DFT results

With DFT (r2SCAN), we obtain for Y$_{10}$Mn$_{13}$C$_{18}$ (space group I$\bar{4}$3m) a net spin moment of 0.1 μB/atom. Calculations on Ca$_3$Au$_2$Zn$_2$As$_4$ (space group P$\bar{3}$m1) with DFT (r2SCAN) yield a C11 of 144 GPa, a C12 of 67.9 GPa, a C13 of 28.8 GPa, a C33 of 94.1 GPa, a C44 of 27.9 GPa and a C14 of -2.1 GPa. Calculations on CrNi$_{12}$Pt$_3$ (space group P4/mmm) with DFT (r2SCAN) yield a saturation magnetic polarisation J$_s$ of 0.58 T and a spin polarization at the Fermi level of -57 %. Calculations on Rb$_3$Tl$_3$PtO$_8$ (space group R$\bar{3}$m) with DFT (r2SCAN) yield a heat of formation of -1.1 eV/atom. Calculations on Hf$_2$C (space group Fd$\bar{3}$m) with DFT (r2SCAN) yield a DOS(E$_F$) of 0.32 per eV per atom. Calculations on LiCo(SO$_4$)F (space group P$\bar{1}$) with r2SCAN+U yield a C45 of 6.2 GPa, a C46 of 3.5 GPa and a C56 of 5.0 GPa. Calculations on BaIrAl$_2$ (space group Cmcm) with DFT (r2SCAN) yield a CIE L* of 73, a colour parameter a* of 2, a color parameter b* of 5 and a CIELAB chroma C* of 5. With DFT (r2SCAN), we obtain for Li$_2$Mg$_2$NiIrSn$_2$ (space group P$\bar{4}$m2) a heat of formation of -0.4 eV/atom. With DFT (r2SCAN), we obtain for Ca$_2$AgIn (space group Pmma) an average QTAIM atomic volume of Ca of 15.4 Å^3, an average QTAIM atomic volume of Ag of 36.1 Å^3 and an average QTAIM atomic volume of In of 39.7 Å^3. With DFT (r2SCAN), we obtain for YIrSn3 (space group I4mm) a total DOS at the Fermi energy calculated with SOC of 0.27 per eV per atom. With DFT (r2SCAN), we obtain for ZnInF$_5$ (space group C2/c) a m$_h$* (6° from a*) of 1.2 m₀, a hole effective mass along b of 5.1 m₀ and an effective hole mass along a direction tilted 6° from the c axis of 17 m₀. Calculations on Pb$_2$SbBr (space group R$\bar{3}$m) with r2SCAN+rVV10 yield a mean Bader charge on lead atoms of 0.71 e, a mean Bader charge on antimony atoms of -0.75 e and a mean Bader charge on bromine atoms of -0.67 e. With DFT (r2SCAN), we obtain for Hf$_4$AuIn (space group P4/mmm) (remark: metallic, and in good metals electrons carry most of the heat) a bulk/shear modulus ratio of 1.97, a longitudinal wave speed c$_L$ of 3.82 km/s, a transverse acoustic velocity of 2.10 km/s, an average sound velocity of 2.34 km/s, a Debye temperature of 252 K and a minimum lattice contribution to the thermal conductivity of 0.58 W/(m·K). Calculations on CsK$_2$CrO$_4$ (space group I$\bar{4}$2m) with r2SCAN+U yield a local magnetic moment on Cr of 0.78 μB. With r2SCAN+rVV10, we obtain for CaBi$_4$ (space group C2/c) an ε$_1$ at 633 nm of -6.2 and an imaginary part of the dielectric constant at a wavelength of 633 nm of 30. Calculations on In$_5$GaSn$_4$ (space group P4/mmm) with DFT (r2SCAN) yield a mean Bader charge on indium atoms of 0.11 e, a mean Bader charge on gallium atoms of -0.11 e and a mean Bader charge on tin atoms of -0.11 e. Calculations on Hf3Zr2Sn (space group Cmmm) with DFT (r2SCAN) yield a number of electrons in occupied 5p states per Sn atom of 3.1 and a Sn 5p-band center vs. E$_F$ (occupied states) of -3.02 eV. With DFT (r2SCAN), we obtain for NbMn$_4$Ir (space group F$\bar{4}$3m) an interband part of Im ε(ω) at a photon energy of 0.5 eV of 61, an interband part of Im ε(ω) at a photon energy of 0.75 eV of 46, an interband part of Im ε(ω) at a photon energy of 1 eV of 48, an interband part of Im ε(ω) at a photon energy of 1.25 eV of 45, an interband part of Im ε(ω) at a photon energy of 1.5 eV of 44 and an interband part of Im ε(ω) at a photon energy of 2 eV of 33. With DFT (r2SCAN), we obtain for Sc$_3$Ga$_2$ (space group P4/mbm) a plasma energy of 2.33 eV, a v$_F$,rms of 2.59 ×10⁵ m/s, a product of electrical resistivity ρ and carrier mean free path λ of 24.7 ×10⁻¹⁶ Ω m², a lowest plasma frequency ω$_p$ of 1.85 eV, an ω$_p$,max of 3.08 eV and a resistivity × MFP along the best axis of 14.0 ×10⁻¹⁶ Ω m². With DFT (r2SCAN), we obtain for Sr$_2$RhPdN (space group P4/mmm) a G-modulus of 35.5 GPa, a Young's modulus of 92.0 GPa, a ν of 0.29, a theoretical density of 6.13 g/cm^3, a B of 66.7 GPa and an elastic anisotropy index Aᵁ of 2.6. Calculations on Ba$_3$EuTa$_2$O$_9$ (space group P$\bar{3}$m1) with DFT (r2SCAN) yield a heat of formation of -3.3 eV/atom. With r2SCAN + SOC, we obtain for TlGaGeF$_6$ (space group C2) a r2SCAN band gap with spin-orbit coupling of 4.55 eV. Calculations on NbRh$_5$Ga$_4$ (space group P4/mmm) with DFT (r2SCAN) yield an average QTAIM atomic volume of Nb of 14.0 Å^3, an average QTAIM atomic volume of Rh of 16.5 Å^3 and an average QTAIM atomic volume of Ga of 10.7 Å^3. With DFT (r2SCAN), we obtain for SrMg$_3$Ag$_9$ (space group C2/m) an ε$_1$ at 633 nm of -20 and an imaginary part of the dielectric constant at a wavelength of 633 nm of 7.8. Calculations on Zr$_3$Ir$_2$Zn (space group P4/mmm) with DFT (r2SCAN) yield a calculated E$_g$ of 0.0 eV. Calculations on Sr$_4$Pt (space group Pm$\bar{3}$m) with DFT (r2SCAN) yield a DOS(E$_F$) of 0.65 per eV per atom. With r2SCAN+rVV10, we obtain for AgICl$_2$ (space group C2/m) an EFG tensor eigenvalue V$_{zz}$ for Cl of 17.5 ×10²¹ V/m², an asymmetry parameter η of the Cl EFG tensor of 0.08, a magnitude of e²qQ/h at the Cl site of 34.6 MHz and a highest NQR transition frequency for Cl of 17.3 MHz. With DFT (r2SCAN), we obtain for MnFe$_{14}$Si (space group Cmmm) a Mn 3d projected DOS at the Fermi level (states/eV per Mn atom) of 0.83, a Fe 3d projected DOS at the Fermi level (states/eV per Fe atom) of 0.56 and a Si 3p projected DOS at the Fermi level (states/eV per Si atom) of 0.19. Calculations on SrPbCdO4 (space group P2/m) with DFT (r2SCAN) yield an electron effective mass m$_n$* (density of states) of 0.28 m₀, a conduction band effective density of states N$_c$ at 300 K of 3.8e+18 cm⁻³, an energy difference between the first and second conduction bands of 1.54 eV, an effective mass of holes of 3.9 m₀, a DOS effective mass m*$_{DOS}$ (holes) of 9.8 m₀ and a VB effective density of states at 300 K of 7.7e+20 cm⁻³. Calculations on LaCu$_2$SiP (space group I4mm) with DFT (r2SCAN) yield an interband part of Im ε(ω) at a photon energy of 3 eV of 16 and an interband part of Im ε(ω) at a photon energy of 5 eV of 7.7. Calculations on Pr2BiN (space group P4/nmm) with r2SCAN+rVV10 yield a G-modulus of 24.2 GPa, a Young's modulus of 64.9 GPa, a ν of 0.34, a theoretical density of 7.88 g/cm^3, a B of 66.3 GPa and an elastic anisotropy index Aᵁ of 5.1. With DFT (r2SCAN), we obtain for SrPtAuIn (space group R3m) an interband part of Im ε(ω) at a photon energy of 0.5 eV of 84, an interband part of Im ε(ω) at a photon energy of 0.75 eV of 29, an interband part of Im ε(ω) at a photon energy of 1 eV of 17, an interband part of Im ε(ω) at a photon energy of 1.25 eV of 14, an interband part of Im ε(ω) at a photon energy of 1.5 eV of 12 and an interband part of Im ε(ω) at a photon energy of 2 eV of 6.8.